Simulation summary

formula, system, theory, remark, result
amorphous TiO2 surface with an OH density of 4.1 nm⁻² and chemisorbed O-Ru(EtCp)* formed when Ru(EtCp)(NC4H4) reacts at O-H* and releases pyrrole, "reaction Ru(EtCp)* + H2 → RuH* + EtCpH, in-plane cell area 1.46 nm²", optB88-vdW//r²SCAN+rVV10, not checked against measurements; one patch of a glass that a learned potential made, reaction energy from the separated reactants to the separated products 1.86 eV
amorphous MoO3 with 4.1 OH/nm² (model of the native oxide on Mo), "reaction [C4H9O3P]H* + Hf(NMe2)4 → [C4H9O3P]Hf(NMe2)3* + HNMe2 (Hf(NMe2)4 = tetrakis(dimethylamido)hafnium) at a full inhibitor layer of butylphosphonic acid (bound by BuPO3H2 + OH* → PC4H10O3* + H2O; 3.4 per nm²), in-plane cell area 1.46 nm²", optB88-vdW//r²SCAN+rVV10, "not checked against measurements; a chelated product may be lower; may be too low, as electrons probably enter the slab's coarsely sampled conduction band; one patch of a glass that a learned potential made", ΔE_rxn (separated reactants → adsorbed products) -3.04 eV